Crystal, Symmetry, System, Method, Remark, Result, lab value
GaHf2Rh, "P4/mmm, no. 123", -, LDA, -, electronic DOS in a window of about ±0.2 eV centered on the Fermi energy 0.840 states/eV per atom; average Fermi velocity 4.037 10⁵ m/s, -
MoIrGeSi, P4mm, -, r2SCAN, -, ρλ figure of merit for basal-plane transport 7.862 10⁻¹⁶ Ω m²; ρ × λ parallel to the c axis 9.166 10⁻¹⁶ Ω m², -
AgGaHf, "Amm2, no. 38", -, PET-OMat-S (machine-learned potential), -, G_H 53.62 GPa; Young's modulus (Voigt–Reuss–Hill average) 139.4 GPa; maximum phonon frequency at Γ (simulation cell) 211.4 cm^-1; Hill-averaged Poisson ratio 0.300; v_L (polycrystal) 4.166 km/s; transverse sound velocity v_t of the polycrystalline aggregate 2.226 km/s, -
NPV2, "P63/mmc, no. 194", -, LDA, -, calculated bandgap energy 0.0 eV, -
AuBaPd2, "R-3m, no. 166", -, PBEsol, -, lowest q = 0 optical phonon frequency ν_opt (minus sign if imaginary) 39.26 cm^-1; e-ph resistivity at room temperature (I ∥ ab) 6.630 μΩ-cm; c-axis electron-phonon resistivity at room temperature 47.91 μΩ-cm; λ_ep 0.210; electronic mean free path at room temperature 16.96 nm, -
CrIr6Mo2Zn3, "Cmmm, no. 65", -, r2SCAN, -, calculated bandgap energy 0.0 eV, -
SeTe2Zn3, "Immm, no. 71", -, r2SCAN+SOC, -, formation energy -0.3 eV/atom, -
Ca2Mg6Sb6Sr, "P-31m, no. 162", -, PBEsol, -, v_L (polycrystal) 4.392 km/s; transverse sound velocity v_t of the polycrystalline aggregate 2.588 km/s; Debye characteristic temperature from elastic data 279.5 K, -
RbRhSe2, "R3m, no. 160", -, PBEsol, -, formation energy -0.7 eV/atom, -
A15 SnV3, "Pm-3n, no. 223", -, r2SCAN, -, lowest q = 0 optical phonon frequency ν_opt (minus sign if imaginary) 95.06 cm^-1, -
WPt2, Immm, +2% biaxial strain in the (001) plane, OFR2, -, atomic volume 15 Å³ per atom, -
CuLuSe3Sr, "Cmcm, no. 63", -, WC, doubtful: it includes the strain energy of another functional's geometry, formation energy -1.6 eV/atom, -
Al3PdRh2, "P-3m1, no. 164", -, PET-OMAD-S (machine-learned potential), doubtful: the cell and its end members may not have kept one structure, ΔE_mix vs. Pm-3m RhAl and Pm-3m PdAl 35.09 meV atom⁻¹, -
Br2ClHNa4, "P2/m, no. 10", -, SevenNet-0 (machine-learned potential), -, formation energy -1.3 eV/atom, -
Mo, "Im-3m, no. 229", ε_biax = +0.8% in the (110) plane, r2SCAN, -, bulk resistivity at room temperature 6 μΩ-cm, "unstrained Mo (bcc, Im-3m): resistivity 5.2 μΩ cm (273 K)"
Au2BaNi, "R-3m, no. 166", -, MACE-MPA-0 (machine-learned potential), -, formation energy -0.3 eV/atom, -
PtS2SnTe2, "P2/m, no. 10", -, r2SCAN+rVV10+SOC, -, atomic volume 26 Å³ per atom, -
As2BiCd2SbSn2, "C2, no. 5", pressurized to 2 GPa, SevenNet-l3i5+D3(BJ) (machine-learned potential), doubtful: it relaxed to a cell whose proportions differ from the given one's by over 8%, atomic volume 30 Å³ per atom, -
AgBC4N4, "P-43m, no. 215", -, HISS, -, calculated E_g^dir 6.825 eV, -
Ru3Si4W, "R3, no. 146", applied [11-20]–[1-100] shear of +1.5%, HSE06, -, calculated bandgap energy 0.0 eV, -
Ba3GeO3S2, "R3m, no. 160", -, MACE-MPA-0 (machine-learned potential), -, maximum phonon frequency at Γ (simulation cell) 636.8 cm^-1, -
Mo4N3, "I4/mmm, no. 139", lattice parameters set to Nb4N3 values, r2SCAN, -, lowest q = 0 optical phonon frequency ν_opt (minus sign if imaginary) -285.4 cm^-1, -
MgNZr3, "Pm-3m, no. 221", -, WC, without LO-TO splitting, top zone-centre optical mode 541 cm^-1, -
AgCuIn2Te4, "I-4, no. 82", pressurized to 4 GPa, HSE06, -, lattice parameter a 6.210 angstrom; lattice constant c 12.43 angstrom; D_calc 6.316 g/cc; average nearest-neighbor distance 2.617 angstrom, -